DFT results

Ta4Cr2C3 (P3m1, trigonal), Nb replacing Ta (site 4 of 4), 1 in every 16 substituted by r²SCAN → density of states N(E) averaged over approximately E_F ± 0.4 eV 0.414 states/eV per atom